Simulation summary

r2SCAN gives ZnO, doped with 10^17 cm⁻³ Li, grown at 1100 °C with anion share 0.9 and 10^−2 bar of hydrogen (remark: hydrogen from H2 or its compound with the anion, whichever gives it the lower chemical potential) a Fermi level position at room temperature of 0.215 eV, an acceptor binding energy of 0.234 eV, a log₁₀ of the solute saturation concentration in cm⁻³ of 20.97 and a supersaturation Δμ of -1.59 eV.